First-principles data

We ran derived from AMSET without the carriers' screening of phonons (r2SCAN's bands fitted to HSE06's, with spin-orbit coupling), and from the phonons' Boltzmann equation (r2SCAN) on Bi2Mg2Ca [P-3m1, #164] and found that its p-type zT_max at 600 K with κ_lat extrapolated from 300 K is 0.266.